Simulation summary

DFT-r2SCAN predicts that SrAg2Si2 (I4/mmm) has an average partial charge on strontium by Bader partitioning of 1.39 e, an average partial charge on silver by Bader partitioning of -0.33 e and an average partial charge on silicon by Bader partitioning of -0.37 e. DFT-r2SCAN gives La2ScHfPt2 (Ibam) an interband contribution to ε2 at 0.5 eV of 42, an interband contribution to ε2 at 0.75 eV of 19, an interband contribution to ε2 at 1 eV of 12, an interband contribution to ε2 at 1.25 eV of 14, an interband contribution to ε2 at 1.5 eV of 18 and an interband contribution to ε2 at 2 eV of 19. r²SCAN+rVV10 gives AgP10 (P-1) a density of states effective mass of holes of 3.4 m0, an effective density of states in the valence band at room temperature of 1.6e+20 cm⁻³ and an energy offset between the first and second valence bands of 0.19 eV. DFT-r2SCAN gives FrInPb (P4/nmm) an In 5s partial density of states at the Fermi level per eV per In atom of 0.097, an In 5p partial density of states at the Fermi level per eV per In atom of 0.17, a Pb 6s partial density of states at the Fermi level per eV per Pb atom of 0.015 and a Pb 6p partial density of states at the Fermi level per eV per Pb atom of 0.44. r²SCAN+rVV10 predicts that La3HfAs4 (Cmmm) has a mean interband ε″ (800–2500 nm) of 2.6. DFT-r2SCAN predicts that LaCuAl3 (I4mm) has an interband contribution to ε2 at 3 eV of 17 and an interband contribution to ε2 at 5 eV of 9.4. r²SCAN+rVV10 predicts that Ca3Y4Se8 (C2/m) has a ρλ along the worst axis of 33.6 ×10⁻¹⁶ Ω m². GW (G0W0 from r²SCAN) predicts that Ba2LaAg5S6 (C2/m) has a quasiparticle renormalization factor Z at the VBM of 0.76 and a Z_CBM of 0.80. r²SCAN+rVV10 predicts that CsFe4HC13O13 (Cc) has a C 2p PDOS per atom integrated over occupied states of 2.2, a VBM-referenced center of mass of the occupied C 2p partial DOS of -6.29 eV, an O 2p PDOS per atom integrated over occupied states of 4.4 and a VBM-referenced center of mass of the occupied O 2p partial DOS of -6.56 eV. DFT-r2SCAN predicts that La5Ni2 (C2/c) has an average partial charge on lanthanum by Bader partitioning of 0.68 e and an average partial charge on nickel by Bader partitioning of -1.69 e. DFT-r2SCAN gives Rb2PbSi2O7 (C2/c) a hole mass along the a-axis of 1.5 m0, a mh* along b of 2.1 m0 and an effective mass of holes along c* of 19 m0. r²SCAN+rVV10 predicts that Sr2CeS4 (Pbam) has a G of 26.1 GPa, a Young's modulus of 67.5 GPa, a Poisson ratio (ν) of 0.29, a ρ_calc of 3.95 g/cc, a bulk modulus B of 52.9 GPa and a universal elastic anisotropy index of 0.25.